compound	system	functional	remark	result
α-cristobalite SiO2(101) with 4.9 single silanols per nm²	band of the antisymmetric C-H stretch of CH3 bonded to Si (6 modes per cell) at the reacting site before the step O-SiMe3* + SiH2Cl2 → O-SiH2Cl* + SiMe3Cl (earlier: SiMe3(NMe2) binds at O-H and loses NMe2 as HNMe2), 1.6 nm² cell	DFT (PBEsol)	not checked against measurements	I_IR per cell (E ⊥ surface) 7.7 km/mol
amorphous oxide of In and Ga in the atomic ratio 2:1	O atom (bonded to 4 Ga; 3.72 Å from the defect) at interstitial H (charge +1; as a hydroxyl; nearest metals Ga at 2.4 Å, Ga at 2.4 Å, Ga at 2.4 Å, In at 2.8 Å and In at 2.9 Å)	HSE06 on r2SCAN geometries	such values missed their lab check; a learned potential made the glass	¹⁷O quadrupole coupling C_Q (eQV_zz/h) 1.71 MHz